Simulation summary

At the optB88-vdW on rev-vdW-DF2 geometries level, an ordered monolayer of the phosphonic acid C11H23O3P (R-PO(OH)2 → RPO3H* + ½ H2, R = undec-10-enyl) on bare (111)-oriented copper surface (5.21 molecules/nm², 2 per cell) (remark: not checked against measurements; noisy by about 0.05 eV) shows a WF of the uncoated surface of 5.09 eV.